Computed values

hydroxylated wurtzite ZnO(0001) (5.6 bridging OH/nm²), O atom (in ClHOSn; bonded to H and Sn, and to Zn of the surface; donating an H bond to O) of the adsorbed product of the step O-SnCl3* + H2O → O-SnCl2(OH)* + HCl (earlier: SnCl4 binds at O-H and loses Cl as HCl), adsorption density 0.92 nm⁻² / PBEsol ΔSCF on r2SCAN+rVV10 geometries (remark: its lab check passed, but had no case like this; the slab has an unscreened polarization field; the slab's own field lowers the top's lines by roughly 0.2 eV against the substrate's; the product may have lower forms) / binding energy Eb of the oxygen 1s level with respect to the vacuum level of the surface without adsorbates (calibrated to one measured line): 534.46 eV / O 1s BE shift from the substrate signal: 0.94 eV
O diffusion along the Σ5 twist grain boundary on the (001) plane of fcc Cu / PBEsol (remark: the same calculation in r2SCAN missed its lab check) / energy of substitutional O above the most favourable O configuration there: 0.41 eV / energy of O in the interstitial position above its ground-state configuration there: 0.00 eV
bromellite (BeO), H interstitial defect paired with a vacant O site, charge -3, atom: Be with 1 H at 1.33 Å, 1 O at 1.80 Å and 4 Be at 1.89 to 2.04 Å, 1.3 Å from the defect / PBEsol ΔSCF on r2SCAN geometries (remark: such values missed their lab check, which had only other elements) / Be 1s binding energy shift with respect to the pristine bulk: -5.38 eV
Ru at the coherent interface of Cu(111) with two sheets of h-BN, one solute atom per 0.66 nm², matched at 1:1 surface cells, rotated by 0°, BN strained by 0.7% and 0.7% / r2SCAN+rVV10 (remark: not checked against measurements; an idealized interface, with no sites tried inside the BN; includes a transfer of charge that parted faces wouldn't have) / solute segregation energy to the free BN fracture surface relative to a substitutional site in bulk Cu (negative if bound): 4.68 eV
reaction Ir(EtCp)(cod)* → Ir(cyclo[CCH2CH2CHCHCH2CH2CH])(EtCp)* + H* on Ir(111) precovered with 5.6 CO per nm², 1.61 nm² cell, cod: 1,5-cyclooctadiene / optB88-vdW//rev-vdW-DF2 (remark: the same calculation in rev-vdW-DF2 missed its lab check on clean surfaces' barriers; the barrier may be too high, as the path starts above the reactants' lowest state) / transition-state energy relative to the adsorbed reactant: 1.19 eV / change in apparent activation energy relative to the clean surface, both measured from the gas phase: 0.41 eV
Cl-terminated (-111) surface of monoclinic HfO2 with 9.2 Cl atoms per nm², reaction Hf(OiPr)4* → Hf vacancy + Hf(OiPr)4(g) at a top Hf atom (originally bonded to 4 O and 3 Cl), surface area of 1.31 nm² per cell / r2SCAN+rVV10 (remark: not checked against measurements; a state may be metastable; includes the strain of a crowded layer; may include a rearrangement of the surface) / etch product desorption energy: 2.32 eV
gas-phase silylation Rh(Me-amd)(CO)2 + Si2H6 → Rh(SiH3)(CO)2 + SiH3N(C(CH3)(NCH3))(CH3), Me-amd: N,N'-dimethylacetamidinate / PW6B95-D3(BJ)//ωB97X-D3(BJ) (remark: not checked against measurements) / 298 K enthalpy of the transition structure for elementary step 2 of 2 on the singlet PES relative to infinitely separated reactants: -14.1 kJ/mol
orthorhombic Hf0.5Zr0.5O2 between TiN(111) electrodes with 5.6 more O per nm², Hf atom (bonded to 5 O at 2.03 to 2.17 Å and 1 F at 2.15 Å; bonded to the added F; 3.0 Å into the orthorhombic Hf0.5Zr0.5O2 from the electrode's outer plane that the polarization points towards) at interstitial F (2.4 Å into the orthorhombic Hf0.5Zr0.5O2 from the electrode's outer plane that the polarization points towards) in a stack / r2SCAN ΔSCF (remark: atoms' shifts narrowly missed their lab check; one small model of the interface; the oxide has a head-to-head domain wall; a final state screened by an electron from the metal, up to 1 eV under the poorly screened one; the oxide's binding energies are probably too high) / Fermi-referenced Hf 4f binding energy of the solid minus the vacuum-referenced value for HfF4 gas: -8.41 eV
the reaction H2O* + Cl* → HCl* + OH* on Al-terminated D023-ZrAl3(110) / rev-vdW-DF2 (remark: this method missed its lab check) / E_act vs. separately adsorbed reactants: 0.74 eV
diamond (C), substitutional S dopant paired with a substitutional O dopant, charge +1, spin 1/2, about Cs symmetry, nucleus: O with 2 C at 1.39 Å, part of the defect, 2.02 Å from the atom with the most spin / HSE06 / site-projected net spin of p character (PAW sphere): 0.055 electrons
CdTe (F-43m) with Cu on 3.12% of the Cd sites (4.5×10²⁰ cm⁻³), periodic array of neutral dopants, at the undoped r2SCAN+rVV10 lattice, no spin-orbit coupling / TASK on r2SCAN geometries (remark: not checked against measurements) / total magnetic moment per dopant: 0.54 μB / Cu magnetic moment: 0.13 μB / magnetic moment on the ligands of Cu: 0.15 μB
AlN, Al-site Si paired with Al-site Hf, charge -1, spin 1/2, about Cs symmetry, nucleus: Al with 4 N at 1.88 to 1.90 Å, 5.5 Å from the atom with the most spin, mean of 2 alike / DD-PBE0 on HSE06 geometries / aluminum-27 nuclear quadrupole coupling eQV_zz/h: 2.37 MHz / net unpaired spin inside the atomic Voronoi polyhedron: 0.003 electrons
GaN, N-site P paired with Ga-site Ca, total magnetic moment 0 μB for q = +1 and 1 μB for q = 0, metastable configuration at q = 0 / HSE06 (remark: a lower electronic state was found; such values missed their lab check) / reorganization energy in charge state +1, from the optimized geometry of charge state 0: 1.67 eV / reorganization energy in charge state 0, from the optimized geometry of charge state +1: 2.16 eV
second intermediate in the aqueous cleavage of the Ti-N bond of TiF3-NHTi(OH)3 (a cluster model of the oxidised surface of a nitride of Ti) by HO2⁻ (keeping its O-O bond), 3 further explicit waters, etchant at 1 mol/L, a path on which the metal first binds the new group; at this point: with the bond whole and a new group other than water on the metal / B3LYP-D4/C-PCM / distance between the central Ti and the leaving N: 2.174 Å
(2×2)-O/Ru(0001) (0.25 ML, hcp hollow), surface Ru atom (bonded to O and 9 Ru, and to O of the adsorbate; 1.1 Å below the adsorbate-free surface's top heavy atom) beside intact adsorbed Si(nPr)(OMe)3, adsorption density 0.57 nm⁻² / PBEsol ΔSCF on r2SCAN+rVV10 geometries (remark: its lab check passed, but had no case like this) / Ru 3d5/2 core-level binding energy (CLBE, Fermi-level reference, aligned to one measured peak): 280.17 eV / Ru 3d5/2 BE shift from the substrate signal: 0.18 eV
regular Si atom (as a self-trapping site) near the interface of amorphous HfO2 on amorphous SiO2, 2.2 Å into the amorphous SiO2 from interface 1, at a site bonded to 4 O, Fermi level at the VBM of amorphous HfO2 / HSE06 (remark: one site in one model; not checked against measurements) / formation energy relative to the as-built neutral site at charge 0: 0.00 eV / formation energy relative to the as-built neutral site at charge -1: 5.77 eV / formation energy relative to the as-built neutral site at charge -2: 11.08 eV
ZrB2 in P6/mmm, Ta migration by the interstitial mechanism / r2SCAN / Bader charge of Ta in the lowest-energy configuration: 1.09 e / magnetic moment of the tantalum atom in the minimum-energy configuration: 0 μB / ground-state relaxation volume: 31.1 Å^3 / minimum Ta-B distance in the ground state: 2.03 Å
α-cristobalite SiO2(101) with 4.9 single silanols per nm², C atom (in C4H13N2O3Si; bonded to 2 H, N and O) of the adsorbed product of the step O-SiH(NMe2)2* + O3 → O-SiH(NMe2)(NMeCH2-OOOH)* (earlier: SiH(NMe2)3 binds at O-H and loses NMe2 as HNMe2), coverage 0.61 per nm² / HSE06 ΔSCF on r2SCAN+rVV10 geometries (remark: not checked against measurements; the product may have lower forms) / C 1s core-level shift (CLS) referenced to C with 3 H and one N as bonded neighbors in the free tris(dimethylamino)silane (3DMAS) molecule: 1.94 eV
bare m-WO3(001) surface, etch step ClF3(g) → ClF (on 1 O) + 2 F (each on 1 W) (ClF3 breaking its Cl-F bond), surface area of 1.08 nm² per cell / RPBE//r2SCAN+rVV10 (remark: not checked against measurements) / energy of reaction, separated reactants to product: -0.11 eV
bare Rh(111), band of the C-H stretch of CH3 bonded to two Rh (the higher in wavenumber of 2 such; one mode per cell) at the reacting site after the step OMe* → O* + CH3* (earlier: OMe is adsorbed alone), 1.0 nm² cell / r2SCAN+rVV10 (remark: not checked against measurements; the product may have lower forms) / IR intensity per cell with the field normal to the surface: 0.7 km/mol
Ir at the Σ13 (510)[001] symmetric tilt grain boundary in bcc Mo, 0.76 nm² per solute atom / PBEsol (remark: only its sign in r2SCAN was checked against measurements) / ΔW_sep per solute atom (Rice-Wang), as-cleaved solute site, negative for embrittlement: -0.35 eV
Si(SiH3)(OH)2-H + OH⁻ + N(CH3)4⁺ (aq), Si-H bond cleavage (Si cluster), explicit solvation by 3 extra waters, 1 molar etchant in preassociated form, associative channel / ωB97M-V/SMD//B3LYP-D4 (remark: this method missed its lab check) / Gibbs free energy of the reactant complex relative to the separated reactants at 25 °C: -15.9 kJ/mol / ΔG of the adduct intermediate with respect to the separate reactants at 25 °C: 3.7 kJ/mol / G_rel of the second TS (Si–H bond rupture with H transfer, 25 °C, zero at the isolated reactants): 26.1 kJ/mol / Gibbs free energy change from the separated reactants to the product complex at 25 °C: -109.5 kJ/mol
TiN in Fm-3m, #225, Sb interstitial defect / optB86b-vdW on r2SCAN geometries (remark: not checked against measurements; it pushes an atom of N off its site) / heat of solution of Sb from bulk antimony: 14.14 eV
vitreous Si4O5N2, reaction Si-N + HBr → Si-Br + H-N of one molecule with one Si-N bond, a single 1.73 Å bond taken as typical, Si under attack has 2 Si–O and 2 Si–N bonds, leaving N bridges 3 Si with angles of 107° and 129° to the attacked bond / r2SCAN+rVV10 (remark: not checked against measurements; a learned potential made the glass) / initial-state energy (molecule next to the bond) referenced to the free gas and the bare glass: -0.43 eV